With r2SCAN meta-GGA, we obtain for Li$_{4}$GaIrO$_{6}$ (#5) a valence-band separation E$_{v1}$ − E$_{v2}$ within the VBM spin channel of 0.36 eV.
With r2SCAN meta-GGA, we obtain for TiBiSb (#46) an average Bader volume of Ti of 12.5 Å3, an average Bader volume of Bi of 28.1 Å3 and an average Bader volume of Sb of 28.3 Å3.